## tin molybdenum fluoride (Sn3MoF9) (Cc)
r2SCAN+U results
hole mass (at 7° from the normal to the bc plane): 6.2 m_e
hole mass (at 7° from c): 12 m_e
hole mass (along b): 19 m_e